Calculated properties

## SiO2 on the polar faces of 4H-SiC (model 4), C atom (bonded to 1 C at 1.52 Å and 3 Si at 1.96 to 2.01 Å; 1.6 Å from the defect's centre; 1.3 Å into the 4H-SiC from the interface at the Si face (0001) of 4H-SiC) at a regular C-C bond with added F (charge +1; 0.2 Å into the 4H-SiC from the interface at the Si face (0001) of 4H-SiC) in a stack
HSE06 results
remark: one small model of the interface; the passivant doesn't stay bonded at the defect; a bond of the stack has broken; the named bond stays whole, and another breaks
ground-state intrinsic atomic orbital (IAO) charge on the carbon atom: -0.75 e